Cs<sub>2</sub>TiF<sub>2</sub>Br<sub>4</sub> (C2/m) by HSE06 hybrid DFT → mean distance d<sub>avg</sub> of the 2 nearest atoms from the Ti site 1.825 angstrom